Computed values

Cs₂PbCl₂At₂ (space group I4/mmm, tetragonal) (at a pressure of 6 GPa) was studied in PBEsol, where its lowest q = 0 optical phonon frequency ν_opt (minus sign if imaginary) equals -27.43 cm-1.
Within PBEsol, Fe₅Li (space group P4/mmm, tetragonal) (remark: doubtful) is found to have a bulk modulus B0 of 124 GPa.
Hf₄N (space group Pm3̄m, cubic) was studied in PBEsol, where its near-Fermi-level density of states (DOS, window half-width ≈ 0.2 eV) equals 0.850 states/eV per atom, its unscreened plasma energy averaged over polarisation directions equals 4.435 eV and its orientationally averaged ρλ figure of merit equals 10.36 10⁻¹⁶ Ω m².
Within r²SCAN, ordered Sr₀.₅Ca₀.₅O₂ (space group C2, monoclinic) (remark: without LO-TO splitting) is found to have a top zone-centre optical mode of 886 cm-1.